{"formula": "YbCu4Ag", "sg": "F-43m", "xc": "DFT (r2SCAN)", "reflectance at a wavelength of 450 nm [%]": 56, "reflectance at a wavelength of 550 nm [%]": 58, "reflectance at a wavelength of 633 nm [%]": 59, "reflectance at a wavelength of 650 nm [%]": 61}
{"formula": "ordered BaAu2In0.5Ga1.5", "sg": "P-4m2", "xc": "DFT (r2SCAN)", "reflectance at a wavelength of 450 nm [%]": 65, "reflectance at a wavelength of 550 nm [%]": 67, "reflectance at a wavelength of 633 nm [%]": 68, "reflectance at a wavelength of 650 nm [%]": 68}
{"formula": "Y3Pd7Au2", "sg": "R-3m", "xc": "DFT (r2SCAN)", "reflectance at a wavelength of 450 nm [%]": 59, "reflectance at a wavelength of 550 nm [%]": 58, "reflectance at a wavelength of 633 nm [%]": 60, "reflectance at a wavelength of 650 nm [%]": 60}
{"formula": "Dy2RuB6", "sg": "Pbam", "xc": "DFT (r2SCAN)", "reflectance at a wavelength of 450 nm [%]": 45, "reflectance at a wavelength of 550 nm [%]": 48, "reflectance at a wavelength of 633 nm [%]": 47, "reflectance at a wavelength of 650 nm [%]": 47}
{"formula": "ordered V3In0.5Ga0.5", "sg": "Pm-3", "xc": "DFT (r2SCAN)", "reflectance at a wavelength of 450 nm [%]": 54, "reflectance at a wavelength of 550 nm [%]": 57, "reflectance at a wavelength of 633 nm [%]": 53, "reflectance at a wavelength of 650 nm [%]": 53}
{"formula": "skutterudite RhP3", "xc": "DFT (r2SCAN)", "reflectance at a wavelength of 450 nm [%]": 47, "reflectance at a wavelength of 550 nm [%]": 44, "reflectance at a wavelength of 633 nm [%]": 42, "reflectance at a wavelength of 650 nm [%]": 41}
{"formula": "Sc5MgSb6", "sg": "C2/m", "xc": "r2SCAN+rVV10", "reflectance at a wavelength of 450 nm [%]": 43, "reflectance at a wavelength of 550 nm [%]": 43, "reflectance at a wavelength of 633 nm [%]": 42, "reflectance at a wavelength of 650 nm [%]": 43}
{"formula": "YPd2B", "sg": "P6222", "xc": "DFT (r2SCAN)", "reflectance at a wavelength of 450 nm [%]": 46, "reflectance at a wavelength of 550 nm [%]": 48, "reflectance at a wavelength of 633 nm [%]": 49, "reflectance at a wavelength of 650 nm [%]": 49}